Calculated properties

crystal & symmetry & method & result \\
\hline
SrSiP$_{2}$ & I$\bar{4}$2d & r2SCAN+rVV10 & D$_{calc}$ 3.25 g/cm³; cohesion energy 4.30 eV atom⁻¹ \\
TlBiS2 & R-3m & r2SCAN & D$_{calc}$ 7.26 g/cm³; E$_{compound}$ − E$_{competing}$ phases -24 meV atom⁻¹; cohesion energy 3.06 eV atom⁻¹ \\
SnMgP$_{2}$ & Pmc2$_{1}$ & r2SCAN & D$_{calc}$ 3.40 g/cm³; E$_{compound}$ − E$_{competing}$ phases 12 meV atom⁻¹; cohesion energy 3.34 eV atom⁻¹ \\
Pd$_{2}$LuGe$_{2}$ & I4/mmm & PBEsol & D$_{calc}$ 10.15 g/cm³; electronic DOS g(E$_{F}$) 0.50 per eV per atom \\
K2LiS & P4/nmm & PBEsol & D$_{calc}$ 1.53 g/cm³; electronic DOS g(E$_{F}$) 0.23 per eV per atom \\
Ta2MoH2 & Cm & r2SCAN & D$_{calc}$ 13.47 g/cm³; cohesion energy 5.35 eV atom⁻¹; electronic DOS g(E$_{F}$) 0.30 per eV per atom \\
MgRh2O4 & P2/m & r2SCAN & D$_{calc}$ 6.44 g/cm³; E$_{compound}$ − E$_{competing}$ phases 125 meV atom⁻¹; cohesion energy 4.79 eV atom⁻¹ \\
Cu3Ge & Cmmm & r2SCAN & D$_{calc}$ 8.35 g/cm³; E$_{compound}$ − E$_{competing}$ phases 109 meV atom⁻¹; cohesion energy 3.78 eV atom⁻¹; electronic DOS g(E$_{F}$) 0.29 per eV per atom \\
Ba3Ge2C6H3 & P3m1 & r2SCAN & D$_{calc}$ 4.55 g/cm³; E$_{compound}$ − E$_{competing}$ phases 11 meV atom⁻¹; cohesion energy 5.12 eV atom⁻¹; electronic DOS g(E$_{F}$) 0.14 per eV per atom \\
MoHf$_{2}$B$_{2}$ & P4/mbm & r2SCAN & D$_{calc}$ 11.84 g/cm³; cohesion energy 6.81 eV atom⁻¹; electronic DOS g(E$_{F}$) 0.452 per eV per atom \\
Cd$_{2}$Mg$_{6}$Sr & P4/mmm & r2SCAN & D$_{calc}$ 3.37 g/cm³; E$_{compound}$ − E$_{competing}$ phases 14 meV atom⁻¹; cohesion energy 1.71 eV atom⁻¹; electronic DOS g(E$_{F}$) 0.45 per eV per atom \\
CsHBrCl & Pmmn & r2SCAN+rVV10 & D$_{calc}$ 2.93 g/cm³; E$_{compound}$ − E$_{competing}$ phases 27 meV atom⁻¹; cohesion energy 2.82 eV atom⁻¹ \\